Computed values

calcite-type InBO3 [R-3c] / GW (G0W0 from PBE) / computed band gap: 4.89 eV; vs observed: band gap 5.3 eV (calcite type, powder)
TiW<sub>2</sub>B<sub>6</sub> [R-3m, #166] / PBEsol / computed band gap: 0.00 eV